Calculated properties

Task: estimate the HSEsol result for HfMoTiN₃ in P3̄m1.
Answer: computed band gap 0.00 eV